First-principles data

1. YCu2ScTe4 [P2/m], holes: HSE06 with spin–orbit coupling highest power factor normalised by the relaxation time at 300 K 3.8 ×10¹⁰ W/(m K² s), highest power factor normalised by the relaxation time at 600 K 13 ×10¹⁰ W/(m K² s), highest power factor normalised by the relaxation time at 900 K 24 ×10¹⁰ W/(m K² s)
2. rucklidgeite (PbBi2Te4) [R-3m, No. 166], conduction-band electrons: HSE06 with spin–orbit coupling maximum S²σ/τ at 300 K for abs(S) ≥ 100 μV/K 2.5 ×10¹⁰ W/(m K² s), maximum S²σ/τ at 600 K for abs(S) ≥ 100 μV/K 4.8 ×10¹⁰ W/(m K² s)